First-principles data

DFT-r2SCAN run on InPd2Tb2 in P4/mbm finished: heat of formation = -0.95 eV atom⁻¹
DFT-r2SCAN run on Hf2TiPd4P4 in Pm finished: heat of formation = -0.97 eV atom⁻¹
DFT-r2SCAN run on GaFe10B3 in Fm-3m finished: heat of formation = -0.09 eV atom⁻¹
DFT-r2SCAN run on PtPd2Ni2 in Immm finished: heat of formation = -0.04 eV atom⁻¹
r2SCAN+rVV10 run on Ac4Si2Cl3 in P-3m1 finished: heat of formation = -1.66 eV atom⁻¹
DFT-r2SCAN run on MgHfZrPd in P4mm finished: heat of formation = -0.41 eV atom⁻¹
DFT-r2SCAN run on SnMgTl2O6 in R3 finished: heat of formation = -1.54 eV atom⁻¹
DFT-r2SCAN run on CoFeVSi in F-43m finished: heat of formation = -0.41 eV atom⁻¹
r2SCAN+rVV10 run on C14H12BF2NO2 in Cc finished: heat of formation = -0.41 eV atom⁻¹
r2SCAN+U run on Fe2Mn6Ca7SrO24 in Amm2 finished: heat of formation = -2.44 eV atom⁻¹
r2SCAN+rVV10 run on Pd3CeRb2S6 in Fmmm finished: heat of formation = -1.18 eV atom⁻¹
DFT-r2SCAN run on Ga5Au3Sr in Cmcm finished: heat of formation = -0.38 eV atom⁻¹